Computed values

[r²SCAN] IrCuIn4 (space group I4/mcm): absorption of a small sphere in water (400 to 700 nm) = 17 μm²/μm³, absorption of a small sphere in water (700 to 1350 nm) = 4.8 μm²/μm³
[r²SCAN] ZrFeB4 (space group Cmmm): net magnetic moment = 0.00 μB per atom
[r²SCAN+U] LaCr3Ti4O12 (space group Im-3): net magnetic moment = 0.65 μB per atom
[r²SCAN+U] RbNiTc2O8 (space group C2/m): mean Bader charge (Rb) = 0.91 e, mean Bader charge (Ni) = 1.42 e, mean Bader charge (Tc) = 2.50 e, mean Bader charge (O) = -0.92 e
[r²SCAN] Sr2RhPtSn4 (space group Amm2): resistivity times mean free path along worst axis = 23.6 ×10⁻¹⁶ Ω m²
[r²SCAN] Sc6CoAs2 (space group P-62m): permittivity at 633 nm (ε1) = 2.4, permittivity at 633 nm (ε2) = 16
[r²SCAN+SOC] Y4Si3S12 (space group R3c): valence spin splitting = 1 meV, conduction spin splitting = 0.00 meV
[r²SCAN] LaAu2In (space group P63/mmc): calculated band gap with spin-orbit coupling = 0.00 eV
[r²SCAN] Ba3RhAu2 (space group Pnma): field gradient Vzz (Rh) = 6.62 ×10²¹ V/m², field gradient's asymmetry (Rh) = 0.42
[r²SCAN] CoNi2Ga3 (space group P4/mmm): log moment slope with log volume = 2.01, hydrostatic bulk modulus = 175 GPa
[r²SCAN] Y2RuIrIn (space group Imm2): interband ε2 (0.5 eV) = 59, interband ε2 (0.75 eV) = 31, interband ε2 (1 eV) = 22, interband ε2 (1.25 eV) = 26, interband ε2 (1.5 eV) = 29, interband ε2 (2 eV) = 15
[r²SCAN+rVV10] K2HfBr6 (space group Fm-3m): volume = 31.9 Å³ per atom